Calculated properties

According to ωB97M-V/SMD//B3LYP-D4, Si–H oxidation in Si(GeH<sub>3</sub>)<sub>3</sub>–H (SiGe cluster model) by H<sub>2</sub>SO<sub>5</sub>(aq) (+3 explicit H2O, [preassociated etchant] = 1 M, one-step oxidation) (remark: this method missed its lab check) has an electronic energy of the reactant complex relative to the separated reactants of -27.5 kJ/mol and an electronic energy of the product complex relative to the separated reactants of -460.1 kJ/mol. At the LAK on r²SCAN geometries level, CdTe (F-43m) with N on 1.56% of the Te sites (2.3×10²⁰ cm⁻³) (periodic array of neutral dopants, at the undoped r2SCAN+rVV10 lattice, no spin-orbit coupling) (remark: not checked against measurements) shows a shift on doping of the lowest level into which the conduction band edge splits of -0.133 eV, a spectral weight of the lowest level into which the conduction band edge splits of 88 %, a shift on doping of the second-lowest level into which the conduction band edge splits of 0.644 eV and a spectral weight of the second-lowest level into which the conduction band edge splits of 10 %. According to optB88-vdW//rev-vdW-DF2, the reaction H2* + Br* → HBr* + H* on Si-terminated ZrSi2(021) (axes c < a < b) (remark: the same calculation in rev-vdW-DF2 missed its lab check) has an activation barrier from the separately adsorbed reactants of 1.36 eV. According to HSE06 hybrid DFT, the vacancy–Sn complex (V<sub>Ga</sub>–Sn<sub>Ga</sub>) in GaAs (charge 0, spin 1, about Cs symmetry, nucleus: Sn with 4 As at 2.58 to 2.61 Å, part of the defect, 5.93 Å from the atom with the most spin) (remark: probably depends on the cell's size; the isotropic part lacks core polarization) has a principal ¹¹⁹Sn hyperfine value (smallest in size) of -15.9 MHz, a principal ¹¹⁹Sn hyperfine value (middle in size) of -16.4 MHz and a principal ¹¹⁹Sn hyperfine value (largest in size) of -32.7 MHz. At the r²SCAN ΔSCF on r²SCAN+rVV10 geometries level, a surface O atom (bonded to H and 2 Zn; accepting an H bond from O; 0.2 Å above the adsorbate-free surface's top heavy atom) beside intact adsorbed SiHCl3 on hydroxylated wurtzite ZnO(0001) (5.6 bridging OH/nm²) (coverage 0.92 × 10¹⁴ cm⁻²) (remark: its lab check passed, but had no case like this; the slab has an unscreened polarization field; the slab's own field lowers the top's lines by roughly 0.2 eV against the substrate's; at best metastable, as a reacted form is lower; a bond of the surface opens) shows a core-level O 1s binding energy (from the vacuum level of the adsorbate-free surface, calibrated to one measured line) of 534.76 eV, a core-level O 1s binding-energy shift (relative to the substrate's own line) of 1.48 eV and an initial-state part of the O 1s shift (relative to the substrate's own line) of 0.40 eV. According to HISS, F_O in amorphous In-Ga-Zn-O (In:Ga:Zn = 10:1:1) (O site, original bond lengths 2.03 Å (Zn) and 2.13, 2.16, 2.37 Å (In)) (remark: a learned potential made the glass; not checked against measurements; one site in one model; includes a lasting rearrangement of the glass) has a Fermi level, counted upwards from the conduction band minimum, at which the ion takes two electrons and parts into a neutral O vacancy and a distant ion (charge +1) of 0.31 eV. According to one-shot HSE06 on r²SCAN+rVV10 orbitals and geometries, a Pca2_1 Hf<sub>0.5</sub>Zr<sub>0.5</sub>O<sub>2</sub> (101) slab in vacuum (8 cation layers) (polar along c, Hf and Zr alternating plane by plane, strained biaxially to +1.5%, 1 OH⁻ at the positive end and 1 H⁺ at the negative end of the polarization, per 38 Å² cell) (remark: not checked against measurements; sensitive to the arrangement of H; the k-mesh can miss a band edge) has an electron affinity (from the bulk band edge, polarization's positive face) of 2.51 eV and an electron affinity (from the bulk band edge, polarization's negative face) of 0.98 eV. According to HISS, interstitial O near the SiO<sub>2</sub>/Si(110) interface (4.8 Å inside a-SiO<sub>2</sub> from interface 1, Si coordination number 2 (q = 0) and 2 (q = -2)) (remark: one site in one model; a metastable level in HSE06; the defect moves or rebonds away from this site; its depth differs with its charge; the same calculation in HSE06 missed its lab check) has a transition level above valence band of Si (0/-1) of 1.20 eV. At the HSE06 on r²SCAN geometries level, an O atom (bonded to 1 In and 2 Zn; 2.96 Å from the defect) at an O vacancy holding one H (charge -1; as H on metal; the missing O was bonded to 3 In and 1 Zn; nearest metals In at 1.9 Å, Zn at 2.2 Å, In at 2.3 Å, In at 2.5 Å and Ga at 3.2 Å) in amorphous oxide with a metal composition of In:Ga:Zn = 4:1:1 (remark: such values missed their lab check; a learned potential made the glass; it may ionize in a larger cell; metals trap two of the electrons, and in HSE06 such forms are almost never as stable as charge +1) shows a quadrupole coupling C_Q of ¹⁷O of 4.78 MHz. At the r²SCAN+rVV10 level, one Se atom on free-standing graphene with a four-atom hole (one C and its three neighbours) (at the top of the permeation barrier) (remark: bonds of the sheet break open; within the noise) shows a harmonic wavenumber of the guest with the sheet held still (3rd highest mode, negative if imaginary) of -51 cm-1. According to HSE06 hybrid DFT, vanadium (V, which isn't a vacancy) on Ga's site in GaAlSb2 (space group P-4m2) (an ordered alloy, with the pure elements as reservoirs) (remark: a hybrid suits this metal reservoir poorly; not checked against measurements) has a formation energy with Fermi level in mid gap of 0.70 eV, a most stable charge with Fermi level in mid gap of 0.00 e, a formation energy with Fermi level at valence band top (charge 0) of 0.70 eV and a formation energy with Fermi level at valence band top (charge -1) of 1.44 eV. According to r²SCAN with HSE06 band edges, interstitial Li in MgZn7Se8 (space group F-43m) (an ordered alloy, in the growth that favours it most, with chemical potentials relative to the elements of -1.29 eV for Li) (remark: a lower state may be missing; not checked against measurements) has a formation energy with Fermi level at valence band top (charge +1) of -1.12 eV and a formation energy with Fermi level in mid gap of 0.12 eV. At the r²SCAN+rVV10//rev-vdW-DF2 level, Al(CH3)2Cl adsorbed on Al-terminated Al3Ta(110) precovered with 17.2 Al per nm² (1.4 nm² cell) (remark: the same calculation in rev-vdW-DF2 missed its lab check on clean surfaces) shows an adsorption energy (negative if bound) of -0.91 eV and a change in adsorption energy from the clean surface (positive if weaker) of 0.79 eV. At the r²SCAN with HSE06 band edges level, interstitial Mn in Pb2ZrTiO6 (space group R3m) (in the growth that favours it most, with chemical potentials relative to the elements of -1.7 eV for Mn) (remark: a lower state may be missing; not checked against measurements) shows a formation energy with Fermi level at valence band top (charge +6) of -5.75 eV, a formation energy with Fermi level at valence band top (charge +5) of -5.99 eV, a formation energy with Fermi level at valence band top (charge +4) of -5.78 eV, a formation energy with Fermi level at valence band top (charge +3) of -4.99 eV, a formation energy with Fermi level at valence band top (charge +2) of -2.47 eV and a formation energy with Fermi level at valence band top (charge +1) of 0.71 eV. According to r2SCAN meta-GGA, C on O's site next to a vacancy of O in HfO2 (space group Pca21) (charge -4, at a 3-fold site of O, C1 symmetry, atom: the defect's C, with 4 Hf as neighbours) has an on-site force constant (stiffest axis, with all other atoms held) of 28.6 eV/Å², an on-site force constant (middle axis, with all other atoms held) of 22.8 eV/Å² and an on-site force constant (softest axis, with all other atoms held) of 9.36 eV/Å². According to r²SCAN+rVV10, the reaction Si-O + NH3 → Si-NH2 + H-O of one molecule with one Si-O bond in densified amorphous SiO<sub>2</sub> network (host alone without the guest molecule, one representative 1.61 Å bond in a 148° Si–O–Si linkage, with 4 O ligands on the Si to be attacked and 2 Si on the leaving O) (remark: the glass is a bond-switching model) has a Bader charge of the attacked Si of 3.28 e and a Bader charge of the leaving O of -1.64 e. According to r²SCAN+rVV10, the reaction Ta-N + HBr → Ta-Br + H-N of one molecule with one Ta-N bond in amorphous phase of Ta<sub>3</sub>N<sub>5</sub> (single site chosen for a low-energy product: bond length 1.94 Å, Ta under attack bound to 5 N, departing N bound to 3 Ta with angles of 100° and 102° to that bond) (remark: this method missed its lab check on reaction energies; a learned potential made the glass; other bonds change too; the search is unsure in glasses with a metal; the molecule falls apart with no barrier; the attacked bond doesn't fully break) has a free energy of reaction (each gas at 1 bar, 25 °C) of 0.00 eV, a free energy of reaction (each gas at 1 bar, 400 °C) of 0.62 eV and a free energy of reaction (each gas at 1 bar, 900 °C) of 1.42 eV. According to HSE06 hybrid DFT, Mo on Si's site in 4H-SiC (space group P63mc) (4H polytype, charge +1, spin 1/2, on the quasi-cubic site of Si, about Cs symmetry, nucleus: C with 4 Si at 1.87 to 1.89 Å, 4.37 Å from the atom with the most spin, mean of 2 alike) has a principal ¹³C hyperfine value (smallest in size) of 1.83 MHz, a principal ¹³C hyperfine value (middle in size) of 1.88 MHz, a principal ¹³C hyperfine value (largest in size) of 2.99 MHz and a core-polarization part of the isotropic ¹³C hyperfine coupling of -0.14 MHz. According to DFT (PBEsol), P42/nmc tetragonal Hf<sub>0.5</sub>Zr<sub>0.5</sub>O<sub>2</sub>, Sr on 6.25% of cation sites, compensating O vacancies on 3.12% of O sites (Hf<sub>15</sub>Zr<sub>15</sub>Sr<sub>2</sub>O<sub>62</sub> SQS supercell, one configuration, matched to the polar phase's (111) plane at -2% biaxial strain, own lowest-energy orientation) (remark: the same calculation in r2SCAN+rVV10 missed its lab check; the tetragonal cell is distorted, and is tetragonal only on average) has an energy relative to the polar Pca21 film of -36.5 meV per formula unit. According to G0W0@ωB97X-D3(BJ)//ωB97X-D3(BJ), gaseous W(CO)5(thf) (name: pentacarbonyl(tetrahydrofuran)tungsten) (remark: not checked against measurements) has a binding energy of occupied level 13 (counted from the highest, with levels of like energy grouped) of 15.4 eV, a binding energy of occupied level 14 (counted from the highest, with levels of like energy grouped) of 15.9 eV, a binding energy of occupied level 15 (counted from the highest, with levels of like energy grouped) of 15.9 eV, a binding energy of occupied level 16 (counted from the highest, with levels of like energy grouped) of 16.1 eV, a binding energy of occupied level 17 (counted from the highest, with levels of like energy grouped) of 17.5 eV and a binding energy of occupied level 18 (counted from the highest, with levels of like energy grouped) of 18.0 eV. According to r²SCAN on HSE06 geometries, the H–Ta complex (H<sub>i</sub>–Ta<sub>Zr</sub>) in monoclinic ZrO<sub>2</sub> (space group P2<sub>1</sub>/c) (charge -1, spin 1/2, about C1 symmetry, nucleus: Zr with 7 O at 2.07 to 2.26 Å, 3.53 Å from the atom with the most spin) (remark: not checked against measurements) has a quadrupole coupling eQVzz/h of ⁹¹Zr of -19.1 MHz. According to CCSD(T)//ωB97X-D3(BJ), the gas-phase ion-pair formation e⁻ + TeCl(NEt2) → Te(NEt2)⁺ + Cl⁻ + e⁻ (remark: not checked against measurements; a ground state's spin is unsure) has a thermochemical threshold energy at 0 K of 6.40 eV. At the rev-vdW-DF2 on r²SCAN+rVV10 geometries level, one Ar atom in amorphous phase of MgAl<sub>2</sub>O<sub>4</sub> (at one cell's bottleneck, in a ring of 4 Al, 1 Mg and 5 O atoms, centred 1.12 Å from the nearest atom of the undisturbed glass, closest contact Ar to Al 2.24 Å) (remark: not checked against measurements; a learned potential made the glass; bonds of the glass change; a lower path may be missing) shows a barrier to permeation (highest point of the easiest path through the glass, relative to the free gas) of 4.11 eV and a barrier to diffusion (highest point of the easiest path through the glass, relative to the lowest site) of 3.29 eV. At the rev-vdW-DF2 level, the decomposition of surface-bound CH<sub>3</sub>N(CH<sub>3</sub>)CH(O)CHN(CH<sub>3</sub>)CH<sub>3</sub> to surface-bound CH<sub>3</sub>N(CH<sub>2</sub>)CHCH(O)N(CH<sub>3</sub>)CH<sub>3</sub> and hydrogen adatom on Co(0001) (remark: not checked against measurements) shows a reaction energy (each species adsorbed separately) of -0.21 eV.